DFT results

## cubic Laves phase LaAl2 (Fd-3m)
BEEF-vdW results
ΔHf: -0.50 eV per atom
measured: formation enthalpy = -151 kJ/mol (cubic, 298 K)

## GdCd4O(BO3)3 (Cm)
B3LYP results
ΔHf: -2.22 eV per atom